Task: estimate the HSE06 (partly with r²SCAN force constants) + T-matrix and Boltzmann transport result for Ti_Ga in GaAs (gallium(III) arsenide) (defect charge -1, spin moment 2 μB, concentration 1·10²⁰ cm⁻³, neglecting scattering by free electrons and holes) (remark: the same calculation in r2SCAN missed its lab check on dopants that give free carriers; the defect's scattering is probably a little low; leaves out scattering by the defect's spin or reorientation; from a small supercell, whose images affect the defect strongly).
Answer: lattice thermal conductivity suppression (1 − κL/κL,0) at 300 K 33 % and additional thermal resistivity at 300 K 11 m K/kW

Task: estimate the PBEsol (partly with r²SCAN force constants) + T-matrix and Boltzmann transport result for Be_C in C (carbon) (No. 227) (defect charge +1, spin moment 3 μB, concentration 1·10²⁰ cm⁻³, neglecting scattering by free electrons and holes) (remark: the same calculation in r2SCAN missed its lab check on dopants that give free carriers; leaves out scattering by the defect's spin or reorientation; from a small supercell, whose images affect the defect strongly).
Answer: lattice thermal conductivity suppression (1 − κL/κL,0) at 300 K 62 % and additional thermal resistivity at 300 K 0.70 m K/kW